tetragonal ordered Zr$_{0.5}$Ti$_{0.5}$O$_{2}$ (I-4m2) (-2.4% uniaxial strain along [110]) was studied in DFT-PBEsol, where its strain energy E$_{s}$ equals 3.118 meV atom⁻¹ and its uniaxial stress (tension positive) equals -3.158 GPa.

tetragonal Fe$_{8}$Co$_{7}$Ni (P4/mmm) (-3% biaxial strain in the (001) plane) was studied in DFT-PBE (remark: doubtful), where its strain energy E$_{s}$ equals 10.84 meV atom⁻¹.

Within GFN1-xTB (tight binding), trigonal Bi$_{5}$AsSe$_{3}$Te$_{3}$ (P3m1) (+2% biaxial strain in the (0001) plane) is found to have a strain energy E$_{s}$ of 4.265 meV atom⁻¹ and a ⟨σ$_{∥}$⟩ (tension positive) of 1.239 GPa.

trigonal Ta$_{2}$Nb$_{4}$C$_{3}$ (P-3m1) (+1.5% uniaxial strain along [1-100], other dimensions held) was studied in DFT-PBE, where its strain energy E$_{s}$ equals 4.137 meV atom⁻¹ and its uniaxial stress (tension positive) equals 6.179 GPa.

hexagonal ZrMoP (P-62m) (+1.6% biaxial strain in the (0001) plane, other dimensions held) was studied in DFT-PBE (remark: doubtful: it includes the strain energy of another functional's geometry), where its strain energy E$_{s}$ equals -7.873 meV atom⁻¹.

MoP (P63/mmc) (+1.5% uniaxial strain along [1-100]) was studied in DFT-r2SCAN, where its strain energy E$_{s}$ equals 2.920 meV atom⁻¹ and its uniaxial stress (tension positive) equals 4.285 GPa.

Within PET-OMat-S (machine-learned potential), Sm2YCdZn4 (R-3m) (-2% uniaxial strain along [0001]) is found to have a strain energy E$_{s}$ of 2.407 meV atom⁻¹ and a uniaxial stress (tension positive) of -1.772 GPa.

BaSrHfSnO6 (Pmmm) (+1.6% uniaxial strain along [010], other dimensions held) was studied in PET-OMAD-S (machine-learned potential), where its strain energy E$_{s}$ equals 3.039 meV atom⁻¹ and its uniaxial stress (tension positive) equals 4.325 GPa.

Within PBE+D4, rhombohedral ordered AlP$_{0.5}$As$_{0.5}$ (R3m) (+1.5% uniaxial strain along [11-20], other dimensions held) is found to have a strain energy E$_{s}$ of 2.202 meV atom⁻¹ and a uniaxial stress (tension positive) of 2.159 GPa.

Within DFT (LDA), orthorhombic RbAuSe (Cmcm) (+4.5% biaxial strain in the (001) plane, other dimensions held) is found to have a strain energy E$_{s}$ of 16.46 meV atom⁻¹ and a ⟨σ$_{∥}$⟩ (tension positive) of 1.705 GPa.

Within PET-OMAD-S (machine-learned potential), orthorhombic Ag$_{3}$Zn$_{3}$Ge$_{2}$ (Pmm2) (+0.8% biaxial strain in the (001) plane) is found to have a strain energy E$_{s}$ of 0.576 meV atom⁻¹ and a ⟨σ$_{∥}$⟩ (tension positive) of 0.713 GPa.

Within DFT-PBE, La2Ru6SiGe3 (P-6m2) (-2.4% biaxial strain in the (0001) plane) (remark: doubtful) is found to have a strain energy E$_{s}$ of 16.67 meV atom⁻¹.

zinc-blende ZnS (F-43m) (+2% uniaxial strain along [111]) was studied in DFT (LDA), where its strain energy E$_{s}$ equals 2.582 meV atom⁻¹.

Within revPBE, 4H-SiC (P63mc) (+4.5% biaxial strain in the (0001) plane, other dimensions held) is found to have a strain energy E$_{s}$ of 67.53 meV atom⁻¹ and a ⟨σ$_{∥}$⟩ (tension positive) of 21.01 GPa.

trigonal CdZnSSe (P3m1) (-3.6% uniaxial strain along [0001]) was studied in Stillinger-Weber (force field), where its strain energy E$_{s}$ equals 10.08 meV atom⁻¹ and its uniaxial stress (tension positive) equals -3.763 GPa.

A sheet of Sb2OTe2 (-1.5% biaxial strain in its plane) was studied in PET-MAD-S 1.6+D3(BJ) (machine-learned potential), where its strain energy E$_{s}$ equals 3.163 meV atom⁻¹ and its average in-plane stress σ$_{2D}$ (+ tensile, − compressive) equals -0.748 N/m.

Within DFT-PBEsol, NbWAl10 (P312) (+1.5% biaxial strain in the (0001) plane) is found to have a strain energy E$_{s}$ of 5.414 meV atom⁻¹ and a ⟨σ$_{∥}$⟩ (tension positive) of 3.457 GPa.

zircon-type ScPO4 (I41/amd) (-1% biaxial strain in the (001) plane) was studied in DFT-PBE, where its strain energy E$_{s}$ equals 1.843 meV atom⁻¹ and its ⟨σ$_{∥}$⟩ (tension positive) equals -2.397 GPa.

trigonal In$_{2}$GaP$_{2}$As (P3m1) (+1% biaxial strain in the (10-10) plane) was studied in DFT-PBEsol, where its strain energy E$_{s}$ equals 1.733 meV atom⁻¹ and its ⟨σ$_{∥}$⟩ (tension positive) equals 1.206 GPa.

trigonal Fe$_{3}$Mn$_{6}$GeSi$_{2}$ (P-3m1) (-2.25% biaxial strain in the (0001) plane, other dimensions held) was studied in DFT-PBEsol (remark: doubtful), where its strain energy E$_{s}$ equals 23.31 meV atom⁻¹.

Within DFT-PBE, hexagonal Ta$_{2}$NbN$_{3}$ (P-6) (-3.6% biaxial strain in the (0001) plane, other dimensions held) is found to have a strain energy E$_{s}$ of 72.69 meV atom⁻¹ and a ⟨σ$_{∥}$⟩ (tension positive) of -30.10 GPa.

Within r²SCAN+D3(BJ)-ATM, Ba3SnTi2O9 (P4/mmm) (+1% biaxial strain in the (100) plane) is found to have a strain energy E$_{s}$ of 2.771 meV atom⁻¹ and a ⟨σ$_{∥}$⟩ (tension positive) of 3.309 GPa.

GeBiSbTe4 (R3m) (+1.6% biaxial strain in the (0001) plane) was studied in rVV10, where its strain energy E$_{s}$ equals 3.327 meV atom⁻¹ and its ⟨σ$_{∥}$⟩ (tension positive) equals 0.939 GPa.

Within rigid-ion Morse (force field), rhombohedral ordered Mg$_{0.5}$Zn$_{0.5}$O (R-3m) (-3% uniaxial strain along [0001]) is found to have a strain energy E$_{s}$ of 7.312 meV atom⁻¹ and a uniaxial stress (tension positive) of -8.241 GPa.

Within DFT (LDA), orthorhombic SnPb$_{2}$SiGe$_{4}$ (Amm2) (+0.75% biaxial strain in the (010) plane) is found to have a strain energy E$_{s}$ of 1.068 meV atom⁻¹ and a ⟨σ$_{∥}$⟩ (tension positive) of 0.856 GPa.

cubic double perovskite Ba$_{2}$CaMoO$_{6}$ (+3% biaxial strain in the (001) plane, other dimensions held) was studied in DFT-PBE, where its strain energy E$_{s}$ equals 19.82 meV atom⁻¹ and its ⟨σ$_{∥}$⟩ (tension positive) equals 6.760 GPa.

indium nitride (-3.6% biaxial strain in the (11-20) plane, other dimensions held) was studied in WC, where its strain energy E$_{s}$ equals 42.10 meV atom⁻¹ and its ⟨σ$_{∥}$⟩ (tension positive) equals -12.62 GPa.

trigonal TaNbCN (P3m1) (+0.5% uniaxial strain along [1-100]) was studied in PET-OMAD-S (machine-learned potential), where its strain energy E$_{s}$ equals 0.379 meV atom⁻¹ and its uniaxial stress (tension positive) equals 2.125 GPa.

tetragonal ordered AlAs$_{0.8}$Sb$_{0.2}$ (I-4m2) (-1% biaxial strain in the (001) plane) was studied in PET-MAD-S 1.6 (machine-learned potential), where its strain energy E$_{s}$ equals 1.487 meV atom⁻¹ and its ⟨σ$_{∥}$⟩ (tension positive) equals -0.995 GPa.

rhombohedral ordered In$_{0.6}$Ga$_{0.4}$Sb (R3m) (-0.75% biaxial strain in the (0001) plane) was studied in DFT-PBEsol, where its strain energy E$_{s}$ equals 1.115 meV atom⁻¹ and its ⟨σ$_{∥}$⟩ (tension positive) equals -0.723 GPa.

Within PET-OMat-S+D3(BJ) (machine-learned potential), monoclinic ordered WS$_{1.2}$Se$_{0.8}$ (Cm) (-1.6% biaxial strain in the (001) plane) is found to have a strain energy E$_{s}$ of 3.959 meV atom⁻¹ and a ⟨σ$_{∥}$⟩ (tension positive) of -2.256 GPa.

tetragonal Ba$_{3}$TaTi$_{2}$O$_{9}$ (P4/mmm) (+1.12% shear strain between [100] and [001]) was studied in DFT-PBE, where its strain energy E$_{s}$ equals 0.530 meV atom⁻¹ and its σ$_{shear}$ equals 1.132 GPa.